Calculated properties

* AlMe2Cl adsorbed on amorphous InGaZnO4 with 6.9 OH per nm², adsorbed as the whole molecule, 0.86 per square nanometre: ωB97M-V//r2SCAN+rVV10 (remark: not checked against measurements; one small patch, and a learned potential made the glass; counts from the monomer, though the vapour can be largely dimers; the surface is metastable, as it has a lower form; a bond of the surface opens) Ead (negative values indicate attraction to the surface) -2.27 eV
* Zr(NEtMe)4 adsorbed on α-cristobalite SiO2(101) with 2.4 OSiMe3 and 2.4 OH per nm², adsorbed as the whole molecule, 0.61 per square nanometre: ωB97M-V//r2SCAN+rVV10 (remark: not checked against measurements; one of several forms of this termination) Ead (negative values indicate attraction to the surface) -1.07 eV